Calculations on the (110) surface of MoCo3Al2 (P4/mmm) (9.7 Å film) with PBEsol yield a work function of 4.77 eV.
With PBEsol, we obtain for the (101) surface plane of lanthanum cobalt arsenide (LaCo$_{2}$As$_{2}$) (I4/mmm, #139) (3.7 Å film) a work function of 4.62 eV.
Calculations on the (110) surface plane of Y$_{2}$AuAg$_{3}$ intermetallic (P4mm, #99) (7.8 Å film) with r²SCAN+SOC yield a work function of 3.60 eV.
With MS-PBEl, we obtain for the (10$\bar{1}$1) surface plane of tantalum nickel silicide (TaNiSi) (R$\bar{3}$m, #166) (9.9 Å film) a work function of 4.61 eV.
With MS1, we obtain for the (001) surface plane of MoNi$_{2}$ intermetallic (Cmcm, #63) (8.3 Å film) a work function of 4.94 eV.
Calculations on the (010) surface plane of TiNiAl$_{6}$ intermetallic (C2/m, #12) (9.8 Å film) with r²SCAN yield a work function of 4.28 eV.
With PBEsol, we obtain for the (100) surface of Fe4Co3Pd (I4/mmm) (5.8 Å film) a work function of 4.84 eV.
With r²SCAN+SOC, we obtain for the (100) surface plane of barium gold silicide (BaAu$_{3}$Si) (I4mm, #107) (4.7 Å film) a work function of 3.38 eV.
Calculations on the (001) surface of MgRhIn2 (Cmcm) (12.6 Å film) with HSE06 yield a work function of 3.86 eV.
Calculations on the (010) FeSeS surface (P2$_{1}$/c, #14) (5.5 Å film) with PBEsol yield a work function of 5.08 eV.
Calculations on the (100) surface of Gd2BiO2 (I4/mmm) (5.8 Å film) with HSE06 (remark: doubtful) yield a work function of 2.83 eV.
Calculations on the (001) surface plane of MgY$_{6}$Ru$_{5}$ intermetallic (Immm, #71) (14.4 Å film) with r²SCAN+SOC yield a work function of 3.51 eV.
Calculations on the (100) surface plane of MgRh$_{2}$Ni intermetallic (I$\bar{4}$m2, #119) (5.6 Å film) with vdW-DF yield a work function of 4.19 eV.
Calculations on the (110) surface plane of Rh$_{5}$AgIn$_{4}$ intermetallic (P4/mmm, #123) (9.0 Å film) with HSE06 yield a work function of 4.49 eV.
With PBEsol, we obtain for a (001) film of AuAg4 (about 10 Å thick ({100} on the underlying cubic axes)) (remark: doubtful) a work function of 4.31 eV.
Calculations on the (101) surface of Zr5MoRh4 (P4/mmm) (12.9 Å film) with HSE06 yield a work function of 3.87 eV.
Calculations on the (010) surface plane of titanium iridium oxide (TiIrO$_{4}$) (Pmn2$_{1}$, #31) (9.1 Å film) with r²SCAN yield a work function of 6.24 eV.
With r²SCAN+SOC, we obtain for the (110) surface plane of Mg$_{4}$TiPt$_{5}$ intermetallic (P4/mmm, #123) (6.2 Å film) a work function of 4.22 eV.
With PBEsol, we obtain for the (001) surface plane of Ir$_{2}$Ni intermetallic (Pnma, #62) (3.9 Å film) a work function of 4.85 eV.
Calculations on the (110) surface of TiPtAu (P4/nmm) (9.5 Å film) with r²SCAN+rVV10 yield a work function of 4.83 eV.
Calculations on the (100) surface plane of cesium copper fluoride (CsCuF$_{3}$) (P4/mbm, #127) (12.9 Å film) with LDA (remark: doubtful) yield a work function of 5.94 eV.
With PBEsol, we obtain for the (111) L12 VPd$_{3}$ surface (11.1 Å film) a work function of 5.02 eV.
With HSE06, we obtain for the (100) surface plane of TaPd$_{8}$ intermetallic (I4/mmm, #139) (8.2 Å film) a work function of 4.69 eV.
Calculations on the (110) Ru$_{2}$GeSi surface (Fm$\bar{3}$m, #225) (4.2 Å film) with TM yield a work function of 4.78 eV.